* DyIr2Si2(100) surface [P4/nmm]: DFT-r2SCAN work function 4.35 eV
* HfPdAu2(100) surface [Pmmn]: DFT-r2SCAN work function 4.68 eV
* LaMg8Al4(112) surface [I4/mmm]: DFT-r2SCAN work function 3.62 eV
* Ti2Si(001) surface [I4/mcm]: DFT-r2SCAN work function 4.42 eV